Calculated properties

Within rVV10, the V_I⁰ defect (site 3 of 3) in Pb₂BaI₆ (R3̄m) (36-atom cell) (remark: doubtful: the moment doesn't fit the electron count, so bands are partly filled on this k-mesh) is found to have a computed widest gap near the Fermi level of 2.079 eV and a computed gap between filled and empty levels of 0.000 eV.